We ran r2SCAN-D4/SMD//B3LYP-D4 with 12 explicit outer waters on the aqueous half-reaction [As(C2O4)(OH)4]⁻ + 2 e⁻ ⇌ [AsO2(C2O4)]³⁻ + 2 H2O (ligand, in any protonation state: oxalate) (remark: the method's mean absolute error on like measurements is 0.30 V) and found that its standard half-cell reduction potential versus SHE is -0.19 V. We ran LC-ωPBE-D3(BJ)/SMD//B3LYP-D4 with no outer waters on the aqueous half-reaction [GeF2(OH)2(H2O)2] + 2 H⁺ + 2 e⁻ ⇌ [GeF2(H2O)] + 3 H2O (remark: the same calculation in ωB97M-V/SMD missed its lab check; the method's mean absolute error on like measurements is 0.44 V) and found that its standard half-cell reduction potential versus SHE is -0.02 V. When the aqueous half-reaction [GeF2(OH)2(H2O)2] + 2 e⁻ ⇌ [GeOF2]²⁻ + 3 H2O is calculated with LC-ωPBE-D3(BJ)/SMD//B3LYP-D4 with no outer waters and a literature proton hydration energy (remark: the same calculation in ωB97M-V/SMD missed its lab check; the method's mean absolute error on like measurements is 0.44 V), the standard half-cell reduction potential versus SHE is -0.93 V. We ran ωB97M-V/SMD//B3LYP-D4 with 12 explicit outer waters plus a DLPNO-CCSD(T) correction found without them on the electrode reaction [PtCl(OH)5]²⁻ + 2H⁺ + 2e⁻ ⇄ [PtCl(OH)3]²⁻ + 2H2O (aqueous) (remark: the method's mean absolute error on like measurements is 0.08 V) and found that its standard half-cell reduction potential versus SHE is 0.87 V. When the aqueous half-reaction [TiOCl2(H2O)3] + e⁻ ⇌ [TiCl2(OH)2(H2O)2]⁻ is calculated with ωB97M-V/SMD//B3LYP-D4 with no outer waters and a literature proton hydration energy (remark: this method missed its lab check; the method's mean absolute error on like measurements is 0.49 V; a structure keeps a stray imaginary mode), the standard half-cell reduction potential versus SHE is -0.13 V. When the cathodic half-reaction [Cu(C5H8NO2)(H2O)4]⁺ + e⁻ → [Cu(C5H8NO2)(H2O)] + 3 H2O in aqueous medium (ligand, in any protonation state: L-prolinate) is calculated with LC-ωPBE-D3(BJ)/SMD//B3LYP-D4 with no outer waters and a literature proton hydration energy (remark: the same calculation in ωB97M-V/SMD missed its lab check; the method's mean absolute error on like measurements is 0.44 V), the standard half-cell reduction potential versus SHE is 0.32 V. When the aqueous half-reaction [TiOCl(H2O)4]⁺ + e⁻ ⇌ [TiCl(OH)2(H2O)3] is calculated with r2SCAN-D4/SMD//B3LYP-D4 with no outer waters and a literature proton hydration energy (remark: the same calculation in ωB97M-V/SMD missed its lab check; the method's mean absolute error on like measurements is 0.26 V), the standard half-cell reduction potential versus SHE is -0.63 V. We ran LC-ωPBE-D3(BJ)/SMD//B3LYP-D4 with no outer waters and a literature proton hydration energy on the aqueous reduction [WO2F2(H2O)2] + e⁻ → [WOF2(OH)2]⁻ + H2O (remark: the same calculation in ωB97M-V/SMD missed its lab check; the method's mean absolute error on like measurements is 0.44 V) and found that its standard half-cell reduction potential versus SHE is -0.37 V. When the aqueous half-reaction [WO2F(OH)2(H2O)]⁻ + H⁺ + e⁻ ⇌ [WOF(OH)3]⁻ + H2O is calculated with r2SCAN-D4/SMD//B3LYP-D4 with 12 explicit outer waters (remark: the method's mean absolute error on like measurements is 0.30 V), the standard half-cell reduction potential versus SHE is -0.98 V.